First-principles data

Task: estimate the r2SCAN meta-GGA result for the 11 O atoms (those within 4 Å of the defect) at an O vacancy (charge +2; the missing O was bonded to 1 In and 2 Zn; nearest metals Zn at 2.2 Å, In at 2.2 Å, Zn at 2.2 Å, Zn at 2.5 Å and Zn at 2.8 Å) in amorphous InZnO_x (In/Zn = 1/3) (remark: not checked against measurements; a learned potential made the glass; without the cell's charged background, about 0.2 eV higher per unit of positive charge).
Answer: average initial-state O 1s core-level binding energy shift relative to the same atoms in the defect-free structure 0.12 eV